## non-crystalline HfO$_2$ with 6.7 F atoms per square nanometre, reaction Hf* + 4 F* + 3 SiI4(g) → Hf vacancy + HfFI3(g) + 3 SiFI3(g) at a top Hf atom (originally bonded to 5 F and 1 O), in-plane supercell area: 1.19 nm2
RPBE//r2SCAN+rVV10 results
remark: r2SCAN+rVV10 missed its lab check on which materials etch; one patch of a glass that a learned potential made; the surface is metastable, as it has a lower form
energy of the overall reaction per atom removed: 1.17 eV

## CCHCHCHCO* + O* -> CCHCCHCO* + OH* on Co (0001)
rev-vdW-DF2 results
remark: not checked against measurements
reaction energy relative to isolated adsorbed species, without coadsorbate interactions: 0.38 eV

## isolated Mn⁰–Br⁰ atom pair, lowest electronic state found, head-on collision, vs. center-of-mass energy
scalar-relativistic MP2 results
remark: not checked against measurements; less sure, as one determinant describes the pair poorly
minimum internuclear distance at a collision energy of 1 eV: 1.783 Å
minimum internuclear distance at a collision energy of 3 eV: 1.698 Å
minimum internuclear distance at a collision energy of 100 eV: 1.019 Å

## coherent, periodic (111) multilayer of perovskite-phase SrTiO$_3$ and LaScO$_3$, 1 and 1 cation planes in turn, stress-free, space group Pc, pseudocubic axes a ≤ b ≤ c
PBEsol on r2SCAN+rVV10 geometries results
remark: this method missed its lab check
electronic dielectric constant along a: 5.43
b-axis optical permittivity: 5.47
ε^∞_cc: 5.47

## RuO$_2$/o-Hf$_{0.5}$Zr$_{0.5}$O$_2$/RuO$_2$ stack in short circuit ((001)-oriented Pca2_1 film, O-terminated (100) electrodes), 8 cation planes thick, ordered alloy, rutile RuO2 strained to fit the film, abrupt single-domain model, polarization counted from cubic fluorite, polarized from bottom to top, with one O vacancy in the outermost layer at the bottom interface, one per 79 Å², neutral cell
r2SCAN+rVV10 results
remark: not checked against measurements; the film became distorted at an interface
relaxed vacancy–Zr nearest-neighbor distance: 2.11 Å
relaxed vacancy–Ru nearest-neighbor distance: 1.98 Å
relaxed vacancy–O nearest-neighbor distance: 2.38 Å

## α-Al2O3 (R-3c), Ag on Al's site, in its lowest form at each charge
DFT-HSE06 results
remark: not checked against measurements
(0/-) charge transition level above the VBM: 2.91 eV
rate of change with pressure of E$_T$ − E$_V$ for the (0/-1) level: 16 meV/GPa
∂(E$_{CBM}$ − ε(0/-1))/∂P: 35 meV/GPa

## a-SiCN:H with 21 at.% H (modeled as Si$_{46}$N$_{32}$C$_{26}$H$_{28}$), reaction Si-N + H2O → Si-OH + H-N of one molecule with one Si-N bond, a single 1.79 Å bond taken as typical, Si under attack has 3 Si–N and 1 Si–C bonds, leaving N bridges 3 Si with angles of 116° and 120° to the attacked bond
r2SCAN+rVV10 results
remark: barely checked against measurements; the glass is a bond-switching model; this glass's gap and easiest reactions may be those of defects; probably about 0.2 eV too low, to judge by coupled cluster on molecules; the attacked bond doesn't fully break; a higher saddle may lie on the way
TS energy (relative to the isolated molecule and bare glass): 1.41 eV
ΔE‡ relative to the molecule's lowest minimum beside the bond: 1.99 eV

## Al$_3$C$_5$Hf$_3$ (P6$_3$/mmc), geometry optimized at the r²SCAN level
HSE06 + Boltzmann transport with a constant mean free path results
remark: not checked against measurements
Δρ$_⊥$/ρ$_0$ (orbital, averaged over three axes, Bλ = 100 T·nm): 0.75 %
Δρ$_⊥$/ρ$_0$ (orbital, averaged over three axes, Bλ = 1000 T·nm): 45 %
orbital magnetoresistance with field parallel to current (average of three axes, B times mean free path = 100 T nm): 0.014 %
orbital magnetoresistance with field parallel to current (average of three axes, B times mean free path = 1000 T nm): 0.50 %